Computed values

gas-phase reaction [Zr(vinyl)4]2 → 2 Zr(vinyl)4 by a collision-limit estimate on ωB97M-V//PBE0-D3(BJ) (remark: not checked against measurements; at the collision or kT/h limit) -> upper bound on log10(k∞/s⁻¹) at 200 °C 13.0
gas-phase ion-pair formation e⁻ + GeH2(iBu) → GeH(iBu)⁺ + H⁻ + e⁻ by B2GP-PLYP-D3(BJ)//ωB97X-D3(BJ) (remark: not checked against measurements) -> 0 K thermochemical limit for the reaction 9.67 eV
Al(CH3)Cl* dissociation into AlCl* and CH3* on the Al/Co-terminated CoAl(110) surface by RPBE//rev-vdW-DF2 -> transition-state energy relative to the adsorbed reactant 0.37 eV
5 Au atoms clustered on an α-cristobalite SiO2(101) surface having 4.9 single surface hydroxyls (one OH per Si) per nm², lowest form found, unreacted with the surface by DFT-PBEsol (remark: the same calculation in r2SCAN+rVV10 missed its lab check; may include a change of the surface itself) -> adatom detachment energy (one atom, final state an isolated adatom) 1.79 eV
clean (100) surface of TiN, methoxytrimethylsilane adsorbed, 1.16 nm² cell by r²SCAN+rVV10 (remark: not checked against measurements) -> energy change on adsorption of the intact molecule (negative if bound) -1.03 eV
cubic molybdenum antimonide (Im-3m), r2SCAN structure by DFT-HSE06 -> average Fermi velocity 3.12 ×10⁵ m/s
short-circuited TiN(111)/ZrO2(001)/TiN(111) capacitor with a polar Pca2_1 film and Ti-terminated electrodes, 6 cation planes thick, rock-salt TiN strained to fit the film, abrupt single-domain model, polarization counted from cubic fluorite, planes counted from the interface that the polarization points away from by r²SCAN+rVV10 (remark: not checked against measurements) -> mean QTAIM charge of the cations in cation plane 1 2.19 e, mean QTAIM charge of the cations in cation plane 2 2.67 e, mean QTAIM charge of the cations in cation plane 3 2.68 e, mean QTAIM charge of the cations in cation plane 4 2.68 e, mean QTAIM charge of the cations in cation plane 5 2.64 e, mean QTAIM charge of the cations in cation plane 6 1.92 e
attack of H3PO4(aq) that breaks the Si–N bond of Si(NHSiH3)2(NH2)-NH2 (a cluster representing silicon nitride), 3 further explicit waters, etchant at 1 mol/L, associative path by r²SCAN-D4/SMD//B3LYP-D4 (remark: this method missed its lab check; the change with temperature is unreliable; ωB97M-V's Si-N barriers are far below those from measured etch rates) -> decadic logarithm of the Eyring–Polanyi rate per bond in s⁻¹ at 80 °C with etchant at 1 mol dm⁻³ 9.4, decadic logarithm of the Eyring–Polanyi rate per bond in s⁻¹ at 160 °C with etchant at 1 mol dm⁻³ 8.0
reaction Si(OH)3(CH3) + S(O)2(OH)(OOH) → Si(OH)3(OCH3) + H2SO4 in aqueous solution, undissociated molecules at 1 mol/L in pure water, no explicit solvent by ωB97M-V/C-PCM//B3LYP-D4 (remark: checked against only a few measurements) -> G(products) − G(reactants) at 25 °C -350.0 kJ/mol
amorphous oxide with a metal composition of In:Ga:Zn = 1:2:1, O atom (neighbours Ga at 1.91 Å (which has 5 O), Zn at 2.00 Å (4 O), In at 2.08 Å (5 O), Zn at 2.27 Å (5 O)), defect-free, quenched sample 3, 1 eV broadening, energy scale calibrated to ZnO's measured peak by LAK with a full core hole on r²SCAN geometries (remark: not checked against measurements; a learned potential made the glass) -> O K-edge XANES peak cross-section (only peak) 1.22 Mb
bare RuAl (110) substrate, C atom (bonded to 3 H and N) of intact adsorbed MeNH2, coverage 1.00 per nm² by r²SCAN on r²SCAN+rVV10 geometries -> Bader atomic charge q(C) in the electronic ground state 0.32 e, q_Bader(C) with the core hole (hole charge included) -0.81 e, extra electrons in the adsorbate's Bader volumes with the core hole relative to the ground state (overestimate of charge transfer) 0.39
gaseous CH2SiH3, name: silylmethyl radical by ωB97M-V//ωB97X-D3(BJ) -> C(2p) character of the attached electron's orbital at the anion's equilibrium geometry 82 %, H(1s) character of the attached electron's orbital at the anion's equilibrium geometry 11 %, r_rms of the extra electron's orbital in the relaxed anion 1.6 Å